Crystal & System & Functional & Vibrational wavenumber of B in the frozen host (lower of two modes normal to the path) [cm-1] & Wavenumber ν̃ of the higher of two localised B modes across the path in a static lattice [cm-1] \\
\hline
TS geometry for migration of atomic boron into W(110) & 1.8 B atoms/nm², between its most stable site on the surface and that up to 2.15 Å deep & rev-vdW-DF2 & 357 & 967 \\